Computed values

Compound & Space group & Case & Functional & Mean distance from P to 3 Si neighbours (for the defect's P, 64-site cell, one k-point) [Å] & Net spin moment [μB] \\
\hline
zinc-blende SiGe & F4̄3m & complex formed by antimony substituting for silicon and phosphorus substituting for germanium (Sb_Si–P_Ge), an ordered alloy, charge 0, C3v symmetry & r2SCAN & 2.253 & 0 \\